Crystal  Space group  System  Method  Remark  Formation enthalpy [eV]
ordered Ga0.5Al0.5Te0.125Se0.875  P3m1  neutral missing Se atom (site 7 of 7), 48-atom supercell, referenced to the pure elements  SOGGA  doubtful: it includes the strain energy of another functional's geometry  3.0